{"formula": "AlBN2", "sg": "P3m1", "case": "-3% biaxial strain parallel to (0001)", "xc": "DFT-r2SCAN", "relative change in the (0001) interplanar spacing [%]": 0.756}
{"formula": "Zn2MgO3", "sg": "P3m1", "case": "+2.4% biaxial strain parallel to (0001)", "xc": "DFT-PBEsol", "relative change in the (0001) interplanar spacing [%]": -2.905}
{"formula": "Sn3SiO8", "sg": "R-3", "case": "+1.6% biaxial strain parallel to (0001)", "xc": "DFT-PBEsol", "relative change in the (0001) interplanar spacing [%]": -0.815}
{"formula": "Cd4S3Se", "sg": "P3m1", "case": "-1.5% biaxial strain parallel to (0001)", "xc": "DFT-PBE", "relative change in the (0001) interplanar spacing [%]": 1.296}
{"formula": "α-quartz SiO2", "case": "-2% biaxial strain parallel to (0001)", "xc": "DFT-PBEsol", "relative change in the (0001) interplanar spacing [%]": 0.378}
{"formula": "Ta2MoWS8", "sg": "P3m1", "case": "-1.5% biaxial strain parallel to (0001)", "xc": "PBE+D3(BJ)", "relative change in the (0001) interplanar spacing [%]": 0.336}
{"formula": "InAl2N3", "sg": "P-3m1", "case": "-2% biaxial strain parallel to (0001)", "xc": "DFT-PBE", "relative change in the (0001) interplanar spacing [%]": 0.603}
{"formula": "WMoN2", "sg": "P-6m2", "case": "+1.2% biaxial strain in the (0001) plane", "xc": "DFT-PBEsol", "relative change in the (0001) interplanar spacing [%]": -0.673}
{"formula": "RuZrN2", "sg": "R-3m", "case": "+2% biaxial strain parallel to (0001)", "xc": "DFT-PBE", "relative change in the (0001) interplanar spacing [%]": -1.544}
{"formula": "NiAs-type MoN", "case": "+0.5% biaxial strain parallel to (0001)", "xc": "DFT-PBEsol", "relative change in the (0001) interplanar spacing [%]": -0.305}
{"formula": "In6AsSb5", "sg": "P3m1", "case": "+1% biaxial strain parallel to (0001)", "xc": "DFT-r2SCAN", "relative change in the (0001) interplanar spacing [%]": -0.696}
{"formula": "PbZnMg10", "sg": "P-62m", "case": "-0.75% biaxial strain parallel to (0001)", "xc": "DFT-PBEsol", "relative change in the (0001) interplanar spacing [%]": 0.619}
{"formula": "hexagonal NiMnGe", "sg": "P6_3/mmc", "case": "-3% biaxial strain parallel to (0001)", "xc": "DFT-PBE", "relative change in the (0001) interplanar spacing [%]": 1.832}
{"formula": "In4Te2SeS", "sg": "P3m1", "case": "-1.5% biaxial strain parallel to (0001)", "xc": "PBE+D3(BJ)", "relative change in the (0001) interplanar spacing [%]": 1.004}
{"formula": "MoWSeTe3", "sg": "P3m1", "case": "-2% biaxial strain parallel to (0001)", "xc": "rev-vdW-DF2", "relative change in the (0001) interplanar spacing [%]": 1.002}
{"formula": "Sr2HgB2O6", "sg": "R-3m", "case": "-2% biaxial strain in the (0001) plane", "xc": "DFT-r2SCAN", "relative change in the (0001) interplanar spacing [%]": 1.802}
{"formula": "RuZrSi", "sg": "P-62m", "case": "-2% biaxial strain parallel to (0001)", "xc": "DFT-PBE", "relative change in the (0001) interplanar spacing [%]": 2.161}
{"formula": "CrTiO3", "sg": "R32", "case": "+2% biaxial strain parallel to (0001)", "xc": "DFT-PBE", "relative change in the (0001) interplanar spacing [%]": -1.934}
{"formula": "MoWCSi", "sg": "P3m1", "case": "+2% biaxial strain parallel to (0001)", "xc": "DFT-PBEsol", "relative change in the (0001) interplanar spacing [%]": -1.340}
{"formula": "B5N4P", "sg": "R3m", "case": "-3% biaxial strain in the (0001) plane", "xc": "DFT-PBE", "relative change in the (0001) interplanar spacing [%]": 1.535}
{"formula": "trigonal Se", "sg": "P3_221", "case": "+1.6% biaxial strain parallel to (0001)", "xc": "PBE+D3(BJ)", "relative change in the (0001) interplanar spacing [%]": -0.854}
{"formula": "TiO2", "sg": "P3221", "case": "+1.6% biaxial strain in the (0001) plane", "xc": "DFT-PBEsol", "relative change in the (0001) interplanar spacing [%]": -2.127}
{"formula": "Ge3Si", "sg": "P3m1", "case": "+1.2% biaxial strain parallel to (0001)", "xc": "DFT-PBEsol", "relative change in the (0001) interplanar spacing [%]": -0.439}
{"formula": "Ti4MoN5", "sg": "R-3m", "case": "-1% biaxial strain in the (0001) plane", "xc": "DFT-PBE", "relative change in the (0001) interplanar spacing [%]": 0.807}
{"formula": "hexagonal Pd2Ge", "case": "+1.5% biaxial strain parallel to (0001)", "xc": "DFT-PBEsol", "relative change in the (0001) interplanar spacing [%]": -2.922}
{"formula": "HfN", "sg": "P6_3/mmc", "case": "+1% biaxial strain parallel to (0001)", "xc": "DFT-PBEsol", "relative change in the (0001) interplanar spacing [%]": -0.440}
{"formula": "HfSiC2", "sg": "R3m", "case": "+2.25% biaxial strain parallel to (0001)", "xc": "DFT-PBE", "relative change in the (0001) interplanar spacing [%]": -1.188}
{"formula": "Nb2LiNaO6", "sg": "R3", "case": "-2.4% biaxial strain parallel to (0001)", "xc": "DFT-PBEsol", "relative change in the (0001) interplanar spacing [%]": 1.624}
{"formula": "GaInCu2O4", "sg": "P-3m1", "case": "+2.4% biaxial strain parallel to (0001)", "xc": "DFT-PBE", "relative change in the (0001) interplanar spacing [%]": -1.262}
{"formula": "GeSiCSn", "sg": "P3m1", "case": "-3% biaxial strain parallel to (0001)", "xc": "DFT-PBEsol", "relative change in the (0001) interplanar spacing [%]": 1.038}
{"formula": "Zn6S3SeTe2", "sg": "P3m1", "case": "+1.6% biaxial strain parallel to (0001)", "xc": "DFT-PBEsol", "relative change in the (0001) interplanar spacing [%]": -0.903}
{"formula": "Ta2NbV3N6", "sg": "P-6", "case": "+2% biaxial strain in the (0001) plane", "xc": "DFT-r2SCAN", "relative change in the (0001) interplanar spacing [%]": -0.838}